DFT results

gaseous Pd(OAc)2⁻, doublet, anion of: bis(acetato)palladium; ωB97X-D3(BJ); length of the shortest bond between central Pd and ligand O: 2.302 Å; longest Pd–O distance from the central atom to a ligand: 2.317 Å; smallest ∠(O–Pd–O): 57 °; largest angle subtended at Pd by two O atoms: 180 °